K2U3WO12 [P-1] / r2SCAN+U shifted to the HSE06 gap / refractive index n for 589 nm light polarised at 31° to the c axis: 1.99 / refractive index n for 589 nm light polarised at 59° to the c axis: 2.01 / refractive index at 589 nm for light polarized at 54° to b: 2.01
Sc11Nb3O24 [P1] / r2SCAN shifted to the HSE06 gap / refractive index n for 589 nm light polarised at 27° to the c axis: 2.14 / refractive index at 589 nm for light polarized at 44° to b: 2.19 / index of refraction at 33° to the a-axis for a wavelength of 589 nm: 2.19
Na2AuH5 [I4mm] / r2SCAN shifted to the HSE06 gap / ordinary refractive index at 589 nm: 2.05 / n (E ∥ c, λ = 589 nm): 2.31
CuFe(PO4)2 [R3] / r2SCAN+U shifted to the HSE06 gap / ordinary refractive index at 589 nm: 1.68 / n (E ∥ c, λ = 589 nm): 1.79
K2RhS2 [Immm] / r2SCAN shifted to the HSE06 gap / refractive index along the a axis at 589 nm: 0.34 / refractive index along the b axis at 589 nm: 2.42 / n (E ∥ c, λ = 589 nm): 2.00
AcCo2PaO6 [R-3] / r2SCAN+U shifted to the HSE06 gap / ordinary refractive index at 589 nm: 2.02 / n (E ∥ c, λ = 589 nm): 1.96
strontium niobium oxynitride (SrNbO2N) [I4cm] / r2SCAN shifted to the HSE06 gap / ordinary refractive index at 589 nm: 2.26 / n (E ∥ c, λ = 589 nm): 2.57
Sr2InUS6 [R3] / r2SCAN+rVV10 shifted to the HSE06 gap / ordinary refractive index at 589 nm: 2.59 / n (E ∥ c, λ = 589 nm): 2.57
CsK2Au3As2 [R-3m] / r2SCAN+rVV10 shifted to the HSE06 gap / ordinary refractive index at 589 nm: 4.10 / n (E ∥ c, λ = 589 nm): 3.39
CsBiBrF3 [C2/m] / r2SCAN shifted to the HSE06 gap / refractive index at 589 nm for light polarized at 3° to b: 1.77 / index of refraction at 19° to the a-axis for a wavelength of 589 nm: 1.77 / refractive index n for 589 nm light polarised at 28° to the c axis: 1.86
FeGe2O4 [P4_122] / r2SCAN+U shifted to the HSE06 gap / ordinary refractive index at 589 nm: 2.42 / n (E ∥ c, λ = 589 nm): 2.36
Ca10Al3Ti4Ta3Si10O50 [P-1] / r2SCAN shifted to the HSE06 gap / index of refraction at 41° to the a-axis for a wavelength of 589 nm: 1.84 / refractive index n for 589 nm light polarised at 42° to the c axis: 1.86 / refractive index at 589 nm for light polarized at 7° to b: 1.96
BaSrMnS3 [Cmcm] / r2SCAN+rVV10 shifted to the HSE06 gap / refractive index along the a axis at 589 nm: 2.31 / refractive index along the b axis at 589 nm: 2.24 / n (E ∥ c, λ = 589 nm): 2.27
sodium octahydrotriborate (NaB3H8) [Pmn2_1] / r2SCAN+rVV10 shifted to the HSE06 gap / refractive index along the a axis at 589 nm: 1.72 / refractive index along the b axis at 589 nm: 1.71 / n (E ∥ c, λ = 589 nm): 1.64
rubidium calcium carbonate fluoride (RbCa(CO3)F) [P-62m] / r2SCAN shifted to the HSE06 gap / ordinary refractive index at 589 nm: 1.58 / n (E ∥ c, λ = 589 nm): 1.48
Li5PaO5 [C2/m] / r2SCAN shifted to the HSE06 gap / refractive index n for 589 nm light polarised at 16° to the c axis: 1.79 / refractive index along the b axis at 589 nm: 1.80 / index of refraction at 37° to the a-axis for a wavelength of 589 nm: 1.83
NaAg4F5 [I4/m] / r2SCAN shifted to the HSE06 gap / ordinary refractive index at 589 nm: 2.10 / n (E ∥ c, λ = 589 nm): 2.14
LiYb(CO3)2 [C2/c] / r2SCAN shifted to the HSE06 gap / refractive index n for 589 nm light polarised at 3° to the c axis: 1.64 / refractive index along the b axis at 589 nm: 1.81 / n (λ = 589 nm, E nearly ⊥ bc): 1.89
Pr3SiN3Se2 [R-3] / r2SCAN shifted to the HSE06 gap / ordinary refractive index at 589 nm: 2.59 / n (E ∥ c, λ = 589 nm): 2.63
RbZnO [Immm] / r2SCAN+rVV10 shifted to the HSE06 gap / refractive index along the a axis at 589 nm: 2.06 / refractive index along the b axis at 589 nm: 1.88 / n (E ∥ c, λ = 589 nm): 1.90
BaBiCuSe3 [P21/m] / r2SCAN shifted to the HSE06 gap+SOC / index of refraction at 32° to the a-axis for a wavelength of 589 nm: 3.34 / refractive index n for 589 nm light polarised at 46° to the c axis: 3.58 / refractive index along the b axis at 589 nm: 3.70
K3YU2Te6 [C2/m] / r2SCAN+rVV10 shifted to the HSE06 gap / refractive index along the a axis at 589 nm: 2.20 / refractive index along the b axis at 589 nm: 2.20 / refractive index along c* at a wavelength of 589 nm: 2.33
Li2CoAlO4 [C2/m] / r2SCAN+U shifted to the HSE06 gap / n (λ = 589 nm, E nearly ⊥ bc): 1.90 / refractive index along the b axis at 589 nm: 2.04 / refractive index n for 589 nm light polarised at 3° to the c axis: 2.05
AsPS3 [Ima2] / r2SCAN+rVV10 shifted to the HSE06 gap / refractive index along the a axis at 589 nm: 2.04 / refractive index along the b axis at 589 nm: 2.36 / n (E ∥ c, λ = 589 nm): 2.68
nickel orthotellurate (Ni3TeO6) [P2_1/c] / r2SCAN+U shifted to the HSE06 gap / refractive index along the b axis at 589 nm: 2.10 / refractive index at 589 nm nearly normal to the ab plane: 2.11 / index of refraction at 8° to the a-axis for a wavelength of 589 nm: 2.13
CsCeF5 [P2_1/c] / r2SCAN shifted to the HSE06 gap / n (E ∥ c, λ = 589 nm): 1.63 / index of refraction for 589 nm light polarized perpendicular to the bc-plane: 1.68 / refractive index along the b axis at 589 nm: 1.71
BiMnIn2S6 [P-1] / r2SCAN shifted to the HSE06 gap / refractive index at 589 nm for light polarized at 44° to b: 2.83 / index of refraction at 42° to the a-axis for a wavelength of 589 nm: 3.15 / index of refraction at 48° to the a-axis for a wavelength of 589 nm: 3.33
Sc2VTe4 [Cm] / r2SCAN+rVV10 shifted to the HSE06 gap / index of refraction at 55° to the a-axis for a wavelength of 589 nm: 3.26 / refractive index along the b axis at 589 nm: 3.52 / refractive index n for 589 nm light polarised at 28° to the c axis: 3.83
PrGaTeO6 [P-31c] / r2SCAN shifted to the HSE06 gap / ordinary refractive index at 589 nm: 1.89 / n (E ∥ c, λ = 589 nm): 1.88
C18H13Br3N2O [P-1] / r2SCAN+rVV10 shifted to the HSE06 gap / refractive index n for 589 nm light polarised at 27° to the c axis: 1.68 / refractive index at 589 nm for light polarized at 28° to b: 1.92 / index of refraction at 39° to the a-axis for a wavelength of 589 nm: 2.17
Pr2Ti2O5S2 [I4/mmm] / r2SCAN shifted to the HSE06 gap / ordinary refractive index at 589 nm: 2.51 / n (E ∥ c, λ = 589 nm): 2.52
LiCm5S8 [I-4] / r2SCAN shifted to the HSE06 gap / ordinary refractive index at 589 nm: 2.93 / n (E ∥ c, λ = 589 nm): 2.95